| Formula | Symmetry | Functional | Volume [Å³/atom] |
|---|---|---|---|
| In4Se3S2 | C2/m | DFT (r2SCAN) | 24.8 |